Interstitial Fe in MgZn7Se8 (space group F-43m) (an ordered alloy) was studied in DD-RSH-CAM, where its shortest Fe–Se separation, defect charge +2 equals 2.47 Å and its shortest Fe–Se separation, defect charge +1 equals 2.40 Å.